{"compound": "NbI₅Cl₆", "space_group": "P1̄", "method": "an independent-particle absorption spectrum (r2SCAN+rVV10, shifted to HSE06's gap)", "birefringence at 589 nm": 2.594, "refractive index at 589 nm": 3.40, "calculated height of the onset of absorption above the band gap [eV]": 0.10}
{"compound": "PO2", "space_group": "Pnma", "method": "DFT-HSE06", "formation energy [eV per atom]": -1.91}
{"compound": "Na₂BaTi₂N₄", "space_group": "I4₁/acd", "method": "r2SCAN with independent particles and HSE06's gap, at long wavelengths", "long-wave birefringence by independent particles": 0.087, "long-wave refractive index by independent particles": 2.36}
{"compound": "RbLiMg2Te3", "space_group": "P3m1", "method": "DFT-HSE06", "calculated least direct gap [eV]": 2.51}
{"compound": "LiGaCl₄ (lithium tetrachlorogallate)", "space_group": "P2₁/c", "method": "DFT-HSE06", "calculated least direct gap [eV]": 6.04}
{"compound": "CuMo₃Te₃I", "space_group": "P1̄", "method": "r2SCAN+D4", "magnetic moment [μB per atom]": 0.00}
{"compound": "Cs₂Cu₃Se₃", "space_group": "Cm", "method": "r2SCAN+rVV10", "volume [Å³ per atom]": 25.9}
{"compound": "Na3NiGe3", "space_group": "Cmcm", "method": "r2SCAN+rVV10", "volume [Å³ per atom]": 22.0}
{"compound": "Pt₂GaAl₂", "space_group": "P3̄m1", "method": "rev-vdW-DF2", "volume [Å³ per atom]": 16.3}
{"compound": "InAsO₄ (indium arsenate)", "space_group": "I4̄", "method": "DFT-HSE06", "formation energy [eV per atom]": -1.39, "experiment": "InAsO4 (phase not stated): formation enthalpy = -233.8 kcal/mol (298 K)"}
{"compound": "Li₃Cu₆Cl₅", "space_group": "P4/mmm", "method": "optB86b-vdW", "magnetic moment [μB per atom]": 0.00}
{"compound": "Pd₂SeI₂", "space_group": "I4̄m2", "method": "r2SCAN+rVV10", "magnetic moment [μB per atom]": 0.00}